First-principles data

CdMgS2 [P4/mmm, #123]; MS2; atomic volume: 19.0 Å³/atom
Ta6AgAu3 [Amm2]; HSE06; atomic volume: 17.5 Å³/atom
Be2Zn2Se3S [Cm, #8]; r2SCAN+D3(BJ); atomic volume: 18.7 Å³/atom
spinel Ni2GeO4; r2SCAN+rVV10; atomic volume: 9.8 Å³/atom
Zr2GaSb3 [P-4m2, #115]; r²SCAN; atomic volume: 22.6 Å³/atom
TaTiNb4Si4 [P4/m]; HSE06; atomic volume: 15.5 Å³/atom
SrP4 [P21/c, #14]; r2SCAN+D4; atomic volume: 25.1 Å³/atom
Sc2S [P-3m1, #164], +2.4% axial strain in the [1-100] direction; TM; atomic volume: 20.7 Å³/atom
LaSbAs2O8 [I-4]; HSE06; atomic volume: 12.7 Å³/atom
AuSnSb [F-43m, #216]; MS-B86bl; atomic volume: 25.6 Å³/atom
GeSn6C [P3m1, #156], under biaxial strain of +2.4% in the (0001) plane; GFN1-xTB (tight binding); atomic volume: 27.4 Å³/atom
ZrTiIr [Imma, #74]; PBEsol; atomic volume: 17.1 Å³/atom